We ran DFT (r2SCAN) on VMnFeMg (P-43m) (remark: doubtful) and found that its theoretical density is 5.160 g/cm3, its average nearest-neighbor distance is 2.575 angstrom and its lattice constant a is 6.210 angstrom.

We ran DFT (PBEsol) on CeCuHf2N4 (Cmcm) (+0.8% biaxial strain in the (001) plane) and found that its magnetic moment per atom is 0.05 Bohr magnetons per atom.

We ran DFT (PBEsol) on RuGa2 (Fddd) ((001) plane strained biaxially by -0.5%) (remark: doubtful: the gap is so narrow that the bands may be crossed or inverted) and found that its calculated minimum direct band gap is 0.945 eV.

We ran DFT (LDA) on CaMo2O4 (I41/amd) and found that its magnetic moment per atom is 0.00 Bohr magnetons per atom.

We ran Stillinger-Weber (force field) on Cd7ZnSeTe7 (R3m) and found that its lowest zone-centre optic mode frequency (negative when imaginary) is 19.17 cm⁻¹.

We ran GFN1-xTB (tight binding) on ScBi2Se4 (R-3m) (remark: doubtful: it relaxed to a cell whose proportions differ from the given one's by over 8%) and found that its elastic constant C44 is 10.94 GPa and its Poisson's ratio (Hill) is 0.329.

When MgB2GeO6 (R-3) (shear strain of +4.5% between the [1-100] and [0001] directions) is calculated with DFT (r2SCAN), the hole conductivity effective mass (directional harmonic mean) is 1.538 m_0, the total energy per atom referenced to zero strain is 4.265 meV/atom and the τ is 3.480 GPa.

When Ni2Cu (P-3m1) ((0001) in-plane biaxial strain of +1.5%, no out-of-plane cell relaxation) is calculated with LDA (VWN), the magnetic moment per atom is 0.29 Bohr magnetons per atom.

We ran DFT (PBEsol) on SiSn (P3m1) (-2.25% biaxial strain in the (0001) plane) (remark: doubtful: the gap is so narrow that the bands may be inverted) and found that its electron effective mass is 0.29 m_0.

We ran SevenNet-0 (machine-learned potential) on Y6ScInN8 (C2/m) (remark: without LO-TO splitting) and found that its top zone-centre optical mode is 546 cm⁻¹.

When Cr6CoRh (P-4m2) is calculated with optPBE-vdW (remark: doubtful), the magnetic moment per atom is 0.15 Bohr magnetons per atom.

We ran WC on CuO (copper monoxide) (R3m) ((0001) plane strained biaxially by +2.4%) and found that its calculated VBM–CBM gap is 0.00 eV.